transition-state theory on r2SCAN+rVV10 (no better than guessing on published processes) run on bare Ru(0001) versus methylated amorphous SiO2 (a model of SiOCH), with 2.8 Si-CH3 and 1.4 OH per nm², initial uptake of bis(ethylcyclopentadienyl)ruthenium after the inhibitor C6H6 (100 Pa; a layer with a one-molecule gap in each cell wherever it stays), precursor at 10 Pa (remark: this method missed its lab check on sticking probabilities; first steps on ideal surfaces, not a film's selectivity; one patch of a glass that a learned potential made; the limits are for a further step that takes 1 s or no time; the slab may have a lower form; this approach missed its lab check on selectivity; uptake on Ru(0001) is rough; uptake on SiOCH may be too high) finished: lower limit of log10 r_uptake(Ru(0001)) − log10 r_uptake(SiOCH) at 150 °C = 15.0, upper limit of log10 of the uptake rate on Ru(0001) over that on SiOCH at 150 °C = 19.0